First-principles data

| Formula | System | Method | Remark | C_Q(¹⁷O) [MHz] | Asymmetry ηQ of the quadrupole coupling tensor |
|---|---|---|---|---|---|
| low-density amorphous structure of InGaZnO₄ at 5.24 grams per cubic centimetre | O atom (bonded to 2 In, 1 Ga and 1 Zn; 3.96 Å from the defect) at interstitial H (charge -1; as a hydroxyl; nearest metals Zn at 2.5 Å, In at 2.7 Å, In at 2.7 Å, Zn at 3.1 Å and In at 3.3 Å) | r2SCAN | such values missed their lab check; a learned potential made the glass; it may ionize in a larger cell; metals trap two of the electrons, and in HSE06 such forms are almost never as stable as charge +1; includes a lasting rearrangement of the glass | -1.74 | 0.17 |